Calculated properties

HSE06 run on diamond-cubic Ge (Fd-3m), interstitial Cr, at the measured lattice, charge +1, spin 5/2, about Td symmetry, nucleus: Cr with 10 Ge at 2.57 to 2.86 Å, part of the defect and with the most spin (remark: transition-metal guests' couplings missed their lab check; the orbital term is left out, and may be large) finished: ⁵³Cr principal hyperfine coupling constant (smallest in magnitude) = 19.3 MHz, ⁵³Cr principal hyperfine coupling constant (intermediate in magnitude) = 19.3 MHz, ⁵³Cr A-tensor principal component of largest magnitude = 19.3 MHz, core-polarisation term in a_iso(⁵³Cr) = 44.8 MHz